DFT results

| compound | case | theory | remark | E_B(Zn 2p3/2) (adsorbate-free surface E_vac = 0, calibrated to one experimental line) [eV] |
|---|---|---|---|---|
| hydroxylated wz-ZnO(0001) (5.6 μ-OH nm⁻²) | surface Zn atom (bonded to 4 O; 1.4 Å below the adsorbate-free surface's top heavy atom) beside the adsorbed product of the step O-ZnEt* + OH → O-Zn(OH)* + Et (earlier: ZnEt2 binds at O-H and loses Et as C2H6), adsorbate coverage of 0.92 per nm² | r²SCAN ΔSCF on r²SCAN+rVV10 geometries | its lab check passed, but had no case like this; the slab has an unscreened polarization field; the slab's own field lowers the top's lines by roughly 0.2 eV against the substrate's; its calibration, in a metal, may not carry over; the product may have lower forms | 1024.75 |